Simulation summary

K<sub>2</sub>AuCuSe<sub>2</sub> (potassium gold copper selenide) in C2/m, -0.75% (010) biaxial strain by HSE => maximum first-shell bond length around potassium 3.644 Å, out-of-plane strain ε<sub>⊥</sub> for the (010) orientation 0.453 %
Rb<sub>3</sub>KCu<sub>2</sub>Sb<sub>2</sub> (rubidium potassium copper antimonide) in Pm, uniaxial strain ∥ [100]: -2.4% by r²SCAN => maximum first-shell bond length around potassium 4.633 Å, mean transverse normal strain 1.022 %
monoclinic AuKCl4 in No. 14, +2.4% uniaxial strain parallel to [010] by r²SCAN => maximum first-shell bond length around potassium 3.552 Å
K<sub>2</sub>CdSiTe<sub>4</sub> in Fmm2, +1.5% (010) biaxial strain by HSE => maximum first-shell bond length around potassium 4.358 Å, out-of-plane strain ε<sub>⊥</sub> for the (010) orientation -0.739 %